Calculations on LaZnPO (space group P4/nmm) (-1% biaxial strain in the (100) plane) with HSE06@PBE yield a theoretical smallest direct gap of 1.371 eV. When unstrained LaZnPO (P4/nmm) is measured, the band gap is 1.5 eV (approximate).
Calculations on YInN2 (space group P4/nmm) (+1.5% biaxial strain in the (001) plane) with HSE06@PBE yield a theoretical smallest direct gap of 1.968 eV.